Simulation summary

With ωB97X-D3(BJ), we obtain for gaseous SnBr4 (name: tin tetrabromide) a Sn-Br distance (center to ligand) of 2.422 Å, a smallest Br-Sn-Br angle of 109 degrees and a largest Br-Sn-Br angle of 110 degrees.